Calculated properties

Q: What does ωB97M-V//r2SCAN+rVV10 give for the reaction BH3(g) + H* → BH2* + H2(g) (exchange with a surface group; the two bonds swap partners) at a surface Si atom on Si(111)-H surface (surface supercell of 1.15 nm²) (remark: not checked against measurements; a higher saddle may lie on the way; no saddle was found)?
A: The activation barrier from the adsorbed state is 0.78 eV.

Task: estimate the ωB97M-V//r2SCAN+rVV10 result for the reaction O-H* + Si(nPr)Cl3 → O-Si(nPr)Cl2* + HCl (Si(nPr)Cl3 = trichloro(propyl)silane) on methylated amorphous SiO2 with 2.8 Si-CH3/nm² and 1.4 OH/nm² (model of SiOCH) (supercell area of 1.45 nm²) (remark: r2SCAN+rVV10 missed its lab check on barriers; one patch of a glass that a learned potential made; the slab may have a lower form).
Answer: Ea from the adsorbed state 1.09 eV and ΔE‡ relative to the separated reactants 0.39 eV

Task: estimate the r2SCAN+rVV10 result for the reaction SiH3* → SiH* + H2(g) (elimination from an adsorbed fragment; the group's H leaves with one of its own H atoms) at two bonded surface atoms (Ge-SiH3 and Ge-H) on otherwise H-covered Si(110) (1.25 nm² cell) (remark: not checked against measurements).
Answer: reaction barrier 2.13 eV and reverse barrier from the adsorbed products 0.10 eV

Q: What does optB88-vdW//r2SCAN+rVV10 give for the reaction HexSH → C6H13S* + H* (by S-H scission, opening one of the surface's Si-N bonds; HexSH = hexanethiol) on amorphous Si3N4 with 4.3×10¹⁴ cm⁻² NH2 and 4.3×10¹⁴ cm⁻² NH (supercell area of 1.16 nm²) (remark: r2SCAN+rVV10 missed its lab check on barriers; its edge-sharing tetrahedra may be unusually reactive; one patch of a glass that a learned potential made; the slab has a lower form)?
A: The Ea from the adsorbed state is 0.77 eV and the ΔE‡ relative to the separated reactants is -0.26 eV.